Simulation summary

Task: estimate the DFT-r2SCAN result for decohesion at a (10-10) layer of interstitial hydrogen atoms in gallium(III) nitride (GaN) in No. 186 (B4 structure, planar density of hydrogen atoms 6.04/nm², equivalent to 1 in each primitive cell of the plane, zero net cell charge, atomic layers 1.84 Å apart at the cleavage plane, each half ending in Ga and N) (remark: not checked against measurements; the guests shear the closed cell, which makes the changes in the works too low).
Answer: E_seg per H atom (bulk → relaxed cleavage surface, negative values weaken cohesion) -2.95 eV, change in relaxed work of separation ΔW_sep/W_sep,0 relative to the pure crystal -77.0 % and energy per unit cross-sectional area to cleave into two relaxed surfaces 0.851 J/m²